At the rev-vdW-DF2 level, the reaction Ir(C2H4)2(acac)* + O* → Ir(CH3C(O)CC(CH3)O)(C2H4)2* + OH* on Ir(111) precovered with 7.4 O per nm² (1.61 nm² cell, acac: acetylacetonate) (remark: this method missed its lab check on clean surfaces' barriers; the clean surface's cell may differ in width) shows a change in transition-state energy from the clean surface, with both energies relative to the gas of 1.46 eV. According to rev-vdW-DF2, SiH2Cl2* → SiHCl2* + H* on Ni/Si-terminated NiSi(111) with 0.6 iPr-dad per nm² (1.54 nm² cell, iPr-dad: 1,4-diisopropyl-1,4-diazabutadiene) (remark: this method missed its lab check on clean surfaces' barriers; the clean surface's cell may differ in width; it binds differently on the clean surface) has a change in transition-state energy from the clean surface, with both energies relative to the gas of 0.07 eV. According to rev-vdW-DF2, the reaction Ru(EtCp)(dmpd)* → Ru(dmpd)* + (EtCp)* on Ru(10-15) precovered with 5.9 NH per nm² (1.69 nm² cell, dmpd: 2,4-dimethylpentadienyl) (remark: this method missed its lab check on clean surfaces' barriers; the barrier may be far too high, as the path may not begin at the reactant's lowest pose; the saddle has no imaginary mode on a rigid slab; the layer rearranges into a higher form than its reference, and a lower one may exist; the search may have missed a lower arrangement of the layer; the clean surface's value is doubtful; it binds differently on the clean surface) has a change in transition-state energy from the clean surface, with both energies relative to the gas of 2.57 eV. According to r2SCAN+rVV10//rev-vdW-DF2, the dissociation of adsorbed MoO2Br2 into adsorbed MoOBr2 and O on the Mo-covered, Si-terminated Mo3Si(110) surface (17.7 Mo nm⁻²) (1.35 nm² cell) (remark: the same calculation in rev-vdW-DF2 missed its lab check on clean surfaces' barriers; the barrier may be too high, as the path starts above the reactants' lowest state; the clean surface's value is doubtful) has a change in transition-state energy from the clean surface, with both energies relative to the gas of -5.02 eV. According to r2SCAN+rVV10//rev-vdW-DF2, the reaction Mo(C6H6)(CO)3* → Mo(CO)3* + C6H6* on Mo(110) precovered with 9.1 NH per nm² (1.75 nm² cell) (remark: the same calculation in rev-vdW-DF2 missed its lab check on clean surfaces' barriers; counts from the reactant's rearranged layer; the top may be too high, as its layer is in a higher form than the reactant's; only an estimate, as no saddle converged; the clean surface's value is doubtful) has a change in transition-state energy from the clean surface, with both energies relative to the gas of 2.72 eV. At the r2SCAN+rVV10//rev-vdW-DF2 level, the reaction Rh(CH2CHCH2)3* + H* → Rh(CH2CHCH2)2* + CH3CHCH2* on Rh(211) precovered with 11.2 H per nm² (1.78 nm² cell) (remark: the same calculation in rev-vdW-DF2 missed its lab check on clean surfaces' barriers; a lower path, on which other bonds change too, may exist; the clean surface's value is doubtful; the barrier may be too low, as DFT didn't follow the whole path; the slab's lower magnetic state isn't used; the clean surface's cell may differ in width; it binds differently on the clean surface) shows a change in transition-state energy from the clean surface, with both energies relative to the gas of 1.35 eV. At the RPBE//rev-vdW-DF2 level, the dissociation of SiH3CH3* into SiH2CH3* and H* on the Si-terminated C54 TiSi2(111) surface precovered with 17.6 Ti atoms/nm² (1.36 nm² cell) (remark: the program warned about an electronic state; it binds differently on the clean surface; the clean surface's value is doubtful) shows a change in transition-state energy from the clean surface, with both energies relative to the gas of -1.66 eV. At the rev-vdW-DF2 level, the reaction CoCp2* → Co(cyclo[CCHCHCHCH])(Cp)* + H* on Co/Si-terminated CoSi(100) precovered with 10.2 H per nm² (1.56 nm² cell) (remark: this method missed its lab check on clean surfaces' barriers; it binds differently on the clean surface) shows a change in transition-state energy from the clean surface, with both energies relative to the gas of 0.43 eV. According to RPBE//rev-vdW-DF2, O transfer to the surface (WOF4* → WF4* + O*) on the Si-terminated (112) slab of tetragonal WSi2 with a preadsorbed W layer of 18.5 atoms nm⁻² (1.24 nm² cell) (remark: the barrier may be too high, as the path starts above the reactants' lowest state; the surface itself rearranges; the layer is metastable; it binds differently on the clean surface; the clean surface's value is doubtful; further bonds break past the saddle) has a change in transition-state energy from the clean surface, with both energies relative to the gas of -5.04 eV. At the optB88-vdW//rev-vdW-DF2 level, the reaction Cu(acac)2* → Cu(acac)* + acac* on Al-terminated θ-CuAl2(001) precovered with 3.8 CH3 per nm² (1.83 nm² cell, acac: acetylacetonate) (remark: the same calculation in rev-vdW-DF2 missed its lab check on clean surfaces' barriers; the surface itself rearranges; the search may have missed a lower arrangement of the layer; the clean surface's value is doubtful) shows a change in transition-state energy from the clean surface, with both energies relative to the gas of 0.02 eV. According to rev-vdW-DF2, the reaction SiH3Cl* → SiH3* + Cl* on Si-terminated MnP-type RhSi(011) (axes b < a < c) precovered with 4.4 PF3 per nm² (1.58 nm² cell) (remark: this method missed its lab check on clean surfaces' barriers; it binds differently on the clean surface; the clean surface's value is doubtful) has a change in transition-state energy from the clean surface, with both energies relative to the gas of 1.68 eV. According to optB88-vdW//rev-vdW-DF2, SiH3CH3* → SiH2CH3* + H* on the Si-terminated NbSi2(10-12) surface with 3.9 N(CH3)2/nm² preadsorbed (1.53 nm² cell) (remark: the same calculation in rev-vdW-DF2 missed its lab check on clean surfaces' barriers; the layer rearranges into a higher form than its reference, and a lower one may exist; it binds differently on the clean surface) has a change in transition-state energy from the clean surface, with both energies relative to the gas of 0.72 eV. According to optB88-vdW//rev-vdW-DF2, the reaction H2* → 2 H* on Si-terminated CoSi2(111) precovered with 10.8 H per nm² (1.12 nm² cell) (remark: the same calculation in rev-vdW-DF2 missed its lab check on clean surfaces' barriers; the clean surface's value is doubtful; it binds differently on the clean surface) has a change in transition-state energy from the clean surface, with both energies relative to the gas of 0.40 eV.